Simulation summary

- an O vacancy with added H near the interface of amorphous Al2O3 on amorphous In3GaZn2O8, 0.6 Å into the amorphous In3GaZn2O8 from interface 2: TASK (remark: one site in one model; the passivant doesn't stay bonded at the defect; the same calculation in HSE06 missed its lab check) trap energy ET − EV for the +3/+1 transition, with respect to the a-In3GaZn2O8 valence band 1.00 eV
- amorphous In-Ga-Zn oxide (In:Ga:Zn = 4:1:1), In atom (bonded to 5 O; to 6 O without the defect; 2.28 Å from the defect) at an O vacancy holding one H (charge +1; as H on metal; the missing O was bonded to 1 In and 2 Ga; nearest metals Ga at 1.8 Å, In at 2.3 Å, Ga at 2.7 Å, In at 3.6 Å and In at 3.6 Å): r2SCAN (remark: not checked against measurements; a learned potential made the glass; without the cell's charged background, about 0.2 eV higher per unit of positive charge; with the core hole its sign may differ) initial-state In 1s binding energy relative to the average for indium in the defect-free film 0.50 eV, change in the atom's initial-state In 1s binding energy on introducing the defect 0.32 eV
- In-Ga-Zn oxide (amorphous, 2:1:1 metal atomic ratio), O atom (bonded to 3 In; 3.97 Å from the defect) at interstitial H (charge -1; as a hydroxyl; nearest metals In at 2.5 Å, Zn at 2.5 Å, In at 2.6 Å, In at 2.6 Å and Zn at 2.7 Å): r2SCAN (remark: such values missed their lab check; a learned potential made the glass; metals trap two of the electrons, and in HSE06 such forms are almost never as stable as charge +1; the sign means little, as η is near 1) C_Q(¹⁷O) 3.94 MHz, quadrupolar asymmetry parameter ηQ 0.91
- amorphous InGaZnO4, O atom (bonded to 1 In and 2 Ga; 2.80 Å from the defect) at an O vacancy (charge +2; the missing O was bonded to 2 In and 1 Ga; nearest metals Ga at 2.1 Å, In at 2.5 Å, In at 2.5 Å, Ga at 2.6 Å and Ga at 3.3 Å): r2SCAN (remark: such values missed their lab check; a learned potential made the glass) C_Q(¹⁷O) 5.51 MHz, quadrupolar asymmetry parameter ηQ 0.20
- amorphous SiO2 on β-Ga2O3(010), Ga atom (bonded to 4 O at 1.78 to 1.86 Å; 0.6 Å into the β-Ga2O3 from the interface) in a stack: PBEsol ΔSCF on HSE06 geometries (remark: atoms' shifts narrowly missed their lab check; one small model of the interface) Ga 2p core-electron binding energy (CEBE) minus its mean inside the β-Ga2O3 -0.02 eV, initial-state part of the Ga 2p shift (relative to the mean line inside the β-Ga2O3) -0.26 eV, final-state (screening) part of the Ga 2p shift (relative to the mean line inside the β-Ga2O3) 0.24 eV
- Σ11 (332)[1-10] symmetric tilt grain boundary in bcc W: r2SCAN (remark: this method missed its lab check) excess energy of the grain boundary per unit area 2.578 J/m2, Vxs/A 0.26 Å
- SiF2CH3 dissociation into CH3 and SiF2 on the Si-terminated (011) surface of IrSi (lattice axes b < a < c): optB88-vdW//rev-vdW-DF2 (remark: the same calculation in rev-vdW-DF2 missed its lab check) ETS − EIS, with the adsorbed reactant as initial state 0.71 eV
- gaseous CoCl2(NHMe2)⁻, triplet, in loosely held pieces, anion of: dichloro(dimethylamine)cobalt: ωB97X-D3(BJ) Co Hirshfeld charge -0.05 e, least positive Hirshfeld charge at a single Cl center -0.43 e, max. Hirshfeld charge on one Cl atom -0.40 e, Hirshfeld spin population on the Co atom 1.93, integrated spin density on each Cl atom (Hirshfeld partitioning) 0.04
- gaseous MoF2Cl2, name: dichlorodifluoromolybdenum: r2SCAN-D4//ωB97X-D3(BJ) (remark: the singlet is spin-contaminated, so the true gap is probably about twice this) ΔE_elec(singlet − triplet) 0.42 eV
- zircon-type HfSiO4, chlorine interstitial defect (Cl_i): HSE06 (remark: the guest may have taken a host atom's site; this charge state isn't settled) nearest-neighbour Cl–Hf distance, charge state -3 2.39 Å
- gas-phase protolysis Ti(N(CH3)2)4 + HCl → Ti(N(CH3)2)3Cl + HN(CH3)2: collision theory for hard spheres 5 Å across (remark: not checked against measurements; no saddle was found, and the real rate may be far lower; a second search found a slower path, over a saddle) log10 of an upper bound on the high-pressure-limit rate coefficient in cm³ molecule⁻¹ s⁻¹ at 100 °C -9.4, log10 of an upper bound on the high-pressure-limit rate coefficient in cm³ molecule⁻¹ s⁻¹ at 200 °C -9.4, log10 of an upper bound on the high-pressure-limit rate coefficient in cm³ molecule⁻¹ s⁻¹ at 300 °C -9.3, log10 of an upper bound on the high-pressure-limit rate coefficient in cm³ molecule⁻¹ s⁻¹ at 400 °C -9.3
- otherwise H-terminated Si(001)-(2×1), reaction PH2C(CH3)3(g) → PHC(CH3)3* + H* (dissociative adsorption) at the two atoms of one dimer (bare Si and bare Si), 2.36 nm² cell: HSE06-D3(BJ)//r2SCAN+rVV10 with a ωB97M-V cluster correction (remark: not checked against measurements) adsorption energy before reaction, E(adsorbed) − E(separated) -1.66 eV, reaction energy relative to the separated reactants -2.70 eV